{"formula": "dissociation of adsorbed H₂ into 2 H adatoms on Mo(110) at an acetylacetonate coverage of 2.3 nm⁻²", "case": "1.75 nm² cell, acac: acetylacetonate", "xc": "harmonic transition-state theory on RPBE//rev-vdW-DF2", "remark": "the layer has a lower arrangement that the search missed", "log10 of the forward rate constant in s⁻¹ (200 °C)": 13.0, "log10 of the forward rate constant in s⁻¹ (300 °C)": 13.1, "log10 of the forward rate constant in s⁻¹ (400 °C)": 13.1, "log10 of the backward rate constant in s⁻¹ (300 °C, per site at unit coverages)": 7.1, "log10 of the reaction probability per collision from the gas (300 °C, if the layer doesn't block it)": -1.1}
{"formula": "reaction Ir(MeCp)(cod)* + O* → Ir(cyclo[C(CH2)CHCHCHCH])(cod)* + OH* on Ir(211) precovered with 7.7 O per nm²", "case": "1.82 nm² cell, cod: 1,5-cyclooctadiene", "xc": "harmonic transition-state theory on RPBE//rev-vdW-DF2", "remark": "an adsorbed state may be short-lived; may be too fast, as any rise to the separated fragments isn't counted", "log10 of the forward rate constant in s⁻¹ (200 °C, per site at unit coverages)": 2.0, "log10 of the forward rate constant in s⁻¹ (300 °C, per site at unit coverages)": 3.9, "log10 of the forward rate constant in s⁻¹ (400 °C, per site at unit coverages)": 5.3}
{"formula": "the reaction Rh(acac)(CO)2* → Rh(CO)2* + acac* on Rh(211) precovered with 5.6 CH3 per nm²", "case": "1.78 nm² cell, acac: acetylacetonate", "xc": "harmonic transition-state theory on rev-vdW-DF2", "remark": "this method missed its lab check on clean surfaces' barriers; may be too fast, as any rise to the separated fragments isn't counted", "log10 of the forward rate constant in s⁻¹ (200 °C)": 9.0, "log10 of the forward rate constant in s⁻¹ (300 °C)": 9.6, "log10 of the forward rate constant in s⁻¹ (400 °C)": 10.0, "log10 of the reaction probability per collision from the gas (300 °C, if the layer doesn't block it)": 0.0}
{"formula": "the reaction Ru(PhEt)(chd)* → Ru(chd)* + PhEt* on Ru(10-15) precovered with 5.9 NH per nm²", "case": "1.69 nm² cell, PhEt: ethylbenzene, chd: 1,3-cyclohexadiene", "xc": "harmonic transition-state theory on r2SCAN+rVV10//rev-vdW-DF2", "remark": "the same calculation in rev-vdW-DF2 missed its lab check on clean surfaces' barriers; a bond is so stretched that an adsorbate may be little more than its pieces; the layer rearranges into a higher form than its reference, and a lower one may exist; an adsorbate's ring lies on the surface, and has nearly left its metal; it may split as it lands; the search may have missed a lower arrangement of the layer; may be too fast, as any rise to the separated fragments isn't counted", "log10 of the forward rate constant in s⁻¹ (200 °C)": 7.9, "log10 of the forward rate constant in s⁻¹ (300 °C)": 8.8, "log10 of the forward rate constant in s⁻¹ (400 °C)": 9.4}
{"formula": "CH₃CH(ads) → CH₃(ads) + CH(ads) on NiAl(100) with Al termination", "xc": "harmonic transition-state theory on rev-vdW-DF2", "remark": "this method missed its lab check on barriers", "log10 of the forward rate constant in s⁻¹ (200 °C)": -6.6, "log10 of the forward rate constant in s⁻¹ (300 °C)": -3.1, "log10 of the forward rate constant in s⁻¹ (400 °C)": -0.6, "log10 of the backward rate constant in s⁻¹ (300 °C, per site at unit coverages)": -8.4}